DFT results

Compound	Symmetry	Method	Formation energy [eV per atom]
orthorhombic YPdGe<sub>2</sub>	Cmcm, No. 63	r2SCAN	-0.76